We ran DFT (PBEsol) on rhombohedral Sb4MnSe8 (R-3m) (biaxially strained by +1.6% in the (0001) plane) and found that its ε⊥ (normal to the (0001) plane) is -1.428 %.
When trigonal Nb2Sn3SSe9 (P3m1) (biaxially strained by +3% in the (0001) plane) is calculated with r2SCAN+rVV10, the ε⊥ (normal to the (0001) plane) is -2.174 %.
When rhombohedral Ag7Cu (R-3m) (biaxially strained by -3% in the (0001) plane) is calculated with r2SCAN meta-GGA, the ε⊥ (normal to the (0001) plane) is 2.753 %.
We ran HSE06+D3 on HgInTeI (P3m1) (+1.6% biaxial strain in the (0001) plane) and found that its ε⊥ (normal to the (0001) plane) is -1.429 %.